{"formula": "LiAu", "sg": "P4/nmm", "case": "4 + 4 superlattice", "xc": "AM05", "near-Fermi-level density of states (DOS, window half-width ≈ 0.4 eV) [states/eV per atom]": 0.328}
{"formula": "CsNaCdO₂", "sg": "C2/m", "xc": "WC", "remark": "doubtful: it includes the strain energy of another functional's geometry", "heat of formation [eV per atom]": -1.3}